First-principles data

Crystal; Space group; System; Theory; Remark; Surface energy [J/m2]
WC-type hafnium monosulfide; -; (112̄0)-oriented surface, film thickness 11.7 Å; WC; doubtful: it includes the strain energy of another functional's geometry; 2.14
BaSrAl2; Cmcm; (110) surface, 4.4 Å film; DFT (PBEsol); -; 0.64
HfCoSi; P4/nmm; (100)-oriented surface, film thickness 11.1 Å; DFT (PBEsol); -; 2.68
CaCu₂Zn₂; I4/mmm; (100)-oriented surface, film thickness 4.1 Å; r2SCAN meta-GGA; -; 0.99
Mg₅Pd₆Sn; P2/m; (001)-oriented surface, film thickness 13.2 Å; HSE03; doubtful: it includes the strain energy of another functional's geometry; 1.17
Pt₄Ni₅; C2/m; (110)-oriented surface, film thickness 6.7 Å; EAM (force field); -; 2.78
MnNi₃; I4/mmm; (100)-oriented surface, film thickness 3.5 Å; BEEF-vdW; "not the ground state; doubtful: it includes the strain energy of another functional's geometry"; 1.98
YIrPtSi2; P4/nmm; (100) surface, 4.1 Å film; HSE12; doubtful: it includes the strain energy of another functional's geometry; 1.97
Au7Ag2; P-31m; (0001) surface, 14.2 Å film; EAM (force field); -; 1.04
Tl₂ZrSe₃; P2₁/m; (010)-oriented surface, film thickness 8.0 Å; DFT (PBEsol); -; 0.34
Pb₂SnS₂Se; P3̄m1; (112̄0)-oriented surface, film thickness 8.4 Å; BEEF-vdW; doubtful: it includes the strain energy of another functional's geometry; 0.24
K₃Cl₂I; P3̄m1; (112̄0)-oriented surface, film thickness 11.4 Å; HSE06 hybrid DFT; -; 0.21
YAP (yttrium orthoaluminate); -; (001)-oriented surface, film thickness 10.3 Å; r2SCAN meta-GGA; -; 1.80
Ca₃LaGe₂; Pmc2₁; (110)-oriented surface, film thickness 12.7 Å; DFT (PBEsol); -; 0.95
Sr₂Ca₂SbBiO; I4mm; (100)-oriented surface, film thickness 4.8 Å; SevenNet-l3i5+D3(BJ) (machine-learned potential); -; 0.74
TiTaW₄; Cmmm; (100)-oriented surface, film thickness 6.7 Å; PET-OMAD-S (machine-learned potential); -; 3.09